## Ta12BaS8 (C2, monoclinic)
DFT-r2SCAN results
net moment: 0.0 μB per atom

## langasite-type HfGa5La3O14
DFT-r2SCAN results
net moment: 0.0 μB per atom

## Mg2Ba3 (R-3, rhombohedral)
DFT-r2SCAN results
net moment: 0.0 μB per atom

## Co8Fe6NaSb2 (P4/mmm, tetragonal)
DFT-r2SCAN results
remark: the magnetic order is undecided
net moment: 1.8 μB per atom

## strontium orthoborate (R-3c, rhombohedral)
DFT-PBEsol results
net moment: 0.0 μB per atom

## GaEu3O (P4/mbm, tetragonal)
DFT-r2SCAN results
net moment: 0.0 μB per atom

## PdZr5Ge2 (Cmcm, orthorhombic)
DFT-r2SCAN results
net moment: 0.0 μB per atom

## Cs2SH2Se (P42/m, tetragonal)
r2SCAN+rVV10 results
net moment: 0.0 μB per atom

## PtHfSi (Pnma, orthorhombic)
DFT-r2SCAN results
net moment: 0.0 μB per atom

## CuSr2O2I2 (P4/mnc, tetragonal)
r2SCAN+U+rVV10 results
net moment: 0.0 μB per atom

## Cd5(BO3)2F4 (P21/c)
DFT-HSE06 results
net moment: 0.0 μB per atom

## Ru4WSc2Lu (R-3m, rhombohedral)
DFT-r2SCAN results
net moment: 0.0 μB per atom

## Ti5N6 (Cmc21, orthorhombic)
DFT-r2SCAN results
net moment: 0.0 μB per atom

## ordered Sn1.5Ge1.5N4 (R-3m, rhombohedral)
DFT-r2SCAN results
net moment: 0.0 μB per atom

## tristrontium tungstate (P21/c, monoclinic)
r2SCANh results
net moment: 0.0 μB per atom

## MgGaIO6 (P42nm)
r2SCAN+rVV10 results
net moment: 0.0 μB per atom